Calculated properties

[r2SCAN] LaScW2C3 (Cm, #8): L* value = 71, colour parameter a* = 5, b* value = 1, C* value in CIELAB color space = 5